Simulation summary

Calculations on Ti₃C₂N (P3̄m1, #164) (under uniaxial strain of +0.8% in the [11̄00] direction) with DFT-r2SCAN yield a density of states N(E) averaged over approximately E_F ± 0.2 eV of 0.221 states/eV per atom, a strain-induced change in total energy of 0.975 meV atom⁻¹ and a uniaxial tensile stress (negative in compression) of 3.961 GPa.
Calculations on NiTeSe4 (P-1) with r2SCAN+rVV10 yield a density of states N(E) averaged over approximately E_F ± 0.2 eV of 0.521 states/eV per atom, a VRH shear modulus G of 13.12 GPa, a Hill Young's modulus E_H of 35.50 GPa and a Poisson's ratio (Voigt–Reuss–Hill average) of 0.353.
With DFT (LDA), we obtain for HfNi₃ (Pm3̄m, #221) (cell parameters taken from HfIr₃) (remark: doubtful: the average over energy may be far from the value at the Fermi level itself, and can even change the other way) a density of states N(E) averaged over approximately E_F ± 0.2 eV of 0.750 states/eV per atom.
With DFT-PBEsol, we obtain for ScV₃O₆ (R3, #146) a density of states N(E) averaged over approximately E_F ± 0.2 eV of 0.654 states/eV per atom, a spin polarization P close to the Fermi level of 95.38 % and a largest atomic spin magnetic moment of 1.602 μ_B.
With OFR2, we obtain for HfRuCoZn (F4̄3m, #216) a density of states N(E) averaged over approximately E_F ± 0.2 eV of 0.928 states/eV per atom and a Fermi-surface average of v_F of 3.007 10⁵ m/s.
Calculations on In₃AlN₃P (P3m1, #156) with DFT-HSE06 yield a density of states N(E) averaged over approximately E_F ± 0.2 eV of 0.072 states/eV per atom.
With DFT-r2SCAN, we obtain for Y₃PdAg₂ (P3̄m1, #164) a density of states N(E) averaged over approximately E_F ± 0.2 eV of 0.617 states/eV per atom, a free-carrier plasma energy averaged over all directions of 4.793 eV, a Drude ħω_p (c-axis component) of 4.575 eV, a (ρλ)_avg over directions of 13.03 10⁻¹⁶ Ω m², an in-plane ρλ product of 12.61 10⁻¹⁶ Ω m² and a c-axis resistivity–mean free path product of 13.96 10⁻¹⁶ Ω m².
With BEEF-vdW, we obtain for Y₂TeSe (R3m, #160) (under uniaxial strain of -0.75% in the [112̄0] direction) a density of states N(E) averaged over approximately E_F ± 0.2 eV of 0.217 states/eV per atom, a strain-induced change in total energy of 0.385 meV atom⁻¹ and a uniaxial tensile stress (negative in compression) of -0.563 GPa.
Calculations on RuAu (P4/nmm, #129) with PBEsol+SOC yield a density of states N(E) averaged over approximately E_F ± 0.2 eV of 0.820 states/eV per atom.
Calculations on In₃AlNAs₃ (Cm, #8) with optB88-vdW yield a density of states N(E) averaged over approximately E_F ± 0.2 eV of 0.111 states/eV per atom.
Calculations on VCo3Al2 (P4/mmm) with DFT-PBEsol yield a density of states N(E) averaged over approximately E_F ± 0.2 eV of 0.732 states/eV per atom, a spin polarization P close to the Fermi level of 65.82 %, a VRH shear modulus G of 89.97 GPa, a Hill Young's modulus E_H of 234.3 GPa, a C11 of 252.9 GPa and a C12 of 159.9 GPa.
With DFT-r2SCAN, we obtain for CGeSi₆ (Cm, #8) a density of states N(E) averaged over approximately E_F ± 0.2 eV of 0.033 states/eV per atom.
With DFT-HSE06, we obtain for Zr₂Ir₃In₂ (R3̄m, #166) a density of states N(E) averaged over approximately E_F ± 0.2 eV of 0.211 states/eV per atom.
With DFT-r2SCAN, we obtain for InCu₂Sn₄ (R3̄m, #166) ((112̄0)-plane biaxial strain: +1%) a density of states N(E) averaged over approximately E_F ± 0.2 eV of 0.373 states/eV per atom, a strain-induced change in total energy of 1.065 meV atom⁻¹ and an average of the two in-plane principal stresses (tension taken as positive) of 0.801 GPa.
With HISS, we obtain for SrHfPd2 (P4/mmm) a density of states N(E) averaged over approximately E_F ± 0.2 eV of 0.444 states/eV per atom, a Fermi-surface average of v_F of 5.297 10⁵ m/s, a VRH shear modulus G of 32.44 GPa, a Hill Young's modulus E_H of 85.60 GPa, a C11 of 149.5 GPa and a C12 of 54.99 GPa.
Calculations on HfTiPd₄Al₂ (P6̄m2, #187) with DFT-HSE06 yield a density of states N(E) averaged over approximately E_F ± 0.2 eV of 0.457 states/eV per atom.
Calculations on Cu₂HgPbS₄ (I4̄2m, #121) (at 1 gigapascals) with v2-sregTM yield a density of states N(E) averaged over approximately E_F ± 0.2 eV of 0.248 states/eV per atom.
With DFT-r2SCAN, we obtain for LaAgGa₂ (R3̄m, #166) a density of states N(E) averaged over approximately E_F ± 0.2 eV of 0.413 states/eV per atom, a Fermi-surface average of v_F of 6.047 10⁵ m/s, a free-carrier plasma energy averaged over all directions of 4.372 eV, a bare in-plane plasma frequency ω_p,ab of 4.660 eV, a Drude ħω_p (c-axis component) of 3.730 eV and a (ρλ)_avg over directions of 16.60 10⁻¹⁶ Ω m².
Calculations on Y4OS3 (Cmmm) with DFT (LDA) (remark: doubtful: the average over energy may be far from the value at the Fermi level itself, and can even change the other way) yield a density of states N(E) averaged over approximately E_F ± 0.2 eV of 0.357 states/eV per atom.
Calculations on HfRuIrTl (F4̄3m, #216) with mBEEF yield a density of states N(E) averaged over approximately E_F ± 0.2 eV of 0.146 states/eV per atom.
Calculations on CrIr5 (P-62m) with optB88-vdW yield a density of states N(E) averaged over approximately E_F ± 0.2 eV of 0.909 states/eV per atom.
Calculations on Hf₃TiN₄ (Pmm2, #25) with rev-vdW-DF2 yield a density of states N(E) averaged over approximately E_F ± 0.2 eV of 0.291 states/eV per atom.
Calculations on Cu5Ge (C2/m) with BLYP yield a density of states N(E) averaged over approximately E_F ± 0.2 eV of 0.321 states/eV per atom.
With HISS, we obtain for InGa₂N₂As (P3m1, #156) ((101̄0)-plane biaxial strain: +2.4%) a density of states N(E) averaged over approximately E_F ± 0.2 eV of 0.049 states/eV per atom, a strain-induced change in total energy of 13.28 meV atom⁻¹ and an average of the two in-plane principal stresses (tension taken as positive) of 5.287 GPa.
Calculations on Y₂CdCu (P4/mmm, #123) with N12 yield a density of states N(E) averaged over approximately E_F ± 0.2 eV of 0.843 states/eV per atom and a Fermi-surface average of v_F of 2.835 10⁵ m/s.
With r2SCAN+D3(BJ), we obtain for HfIr2Ga (I4/mmm) a density of states N(E) averaged over approximately E_F ± 0.2 eV of 0.203 states/eV per atom and a Fermi-surface average of v_F of 9.406 10⁵ m/s.
With TASK, we obtain for MnSnN₂ (I4̄2d, #122) (cell parameters taken from ZnSnN₂) a density of states N(E) averaged over approximately E_F ± 0.2 eV of 0.021 states/eV per atom, a spin polarization P close to the Fermi level of 99.39 % and a largest atomic spin magnetic moment of 4.444 μ_B.
Calculations on TiAuAl₂ (P4/mmm, #123) with WC yield a density of states N(E) averaged over approximately E_F ± 0.2 eV of 0.478 states/eV per atom and a Fermi-surface average of v_F of 4.901 10⁵ m/s.
With mBEEF, we obtain for TiRu₄ (I4/m, #87) a density of states N(E) averaged over approximately E_F ± 0.2 eV of 1.119 states/eV per atom.
With DFT-PBEsol, we obtain for Ca2AgSn (Fm-3m) a density of states N(E) averaged over approximately E_F ± 0.2 eV of 0.428 states/eV per atom and a Fermi-surface average of v_F of 5.822 10⁵ m/s.
With optB88-vdW, we obtain for ReMoS₃Te (P3m1, #156) a density of states N(E) averaged over approximately E_F ± 0.2 eV of 0.429 states/eV per atom.
Calculations on NbTiMo₄ (Cmm2, #35) with r2SCAN+D3(BJ)-ATM+SOC yield a density of states N(E) averaged over approximately E_F ± 0.2 eV of 0.781 states/eV per atom.